With r2SCAN, we obtain for Ni1 Pt2 Ta1 (I$\bar{4}$m2) an aggregate compressional wave velocity V$_{P}$ of 4.770 km/s, a shear sound speed (polycrystalline) of 2.407 km/s and a Debye temperature Θ$_{D}$ from the average sound velocity of 329.4 K.

Calculations on C4 Ta3 Ti3 (P3m1) with optPBE-vdW yield a DOS near E$_{F}$ (about ±0.2 eV) of 0.698 states/eV per atom.